At the HSE06 on r2SCAN+rVV10 geometries level, a freestanding (010)-oriented monoclinic ZrO₂ (P21/c) thin film with a thickness of 6 cation layers (with 2 NH3 taken up on each face per 27 Å² cell) (remark: not checked against measurements; sensitive to the arrangement of H; the k-mesh can miss a band edge) shows a mean electron affinity χ of the two faces, referenced to the bulk conduction band minimum of 0.27 eV.
At the r2SCAN+rVV10 level, a freestanding (100)-oriented monoclinic Hf₀.₅Zr₀.₅O₂ (P21/c) thin film with a thickness of 6 cation layers (Hf and Zr in alternate planes, with 1 × (O replaced by 2 Cl) on each face per 27 Å² cell) (remark: not checked against measurements; the k-mesh can miss a band edge) shows a mean electron affinity χ of the two faces, referenced to the bulk conduction band minimum of 4.74 eV.
At the HSE06 on r2SCAN+rVV10 geometries level, a free-standing (100) film of 4 cation layers cut from α-PbO2-type (Pbcn) TiO2 (indexed on a 4.5 × 5.5 × 4.9 Å cell, bare) (remark: not checked against measurements; the k-mesh can miss a band edge) shows a mean electron affinity χ of the two faces, referenced to the bulk conduction band minimum of 4.73 eV.
At the one-shot HSE06 on r2SCAN+rVV10 orbitals and geometries level, a free-standing (100) film of 6 cation layers cut from monoclinic (P21/c) HfO2 (2×1 cell, bare) (remark: not checked against measurements; the k-mesh can miss a band edge) shows a mean electron affinity χ of the two faces, referenced to the bulk conduction band minimum of 2.92 eV.
At the one-shot HSE06 on r2SCAN+rVV10 orbitals and geometries level, a free-standing β-Ga₂O₃ (001) slab (C2/m phase) with 6 cation layers (indexed on a 12.2 × 3.0 × 5.8 Å cell, 2×1 cell, with 1 × (O added as a peroxide) on each face per 37 Å² cell) (remark: not checked against measurements; the k-mesh can miss a band edge) shows a mean electron affinity χ of the two faces, referenced to the bulk conduction band minimum of 4.63 eV.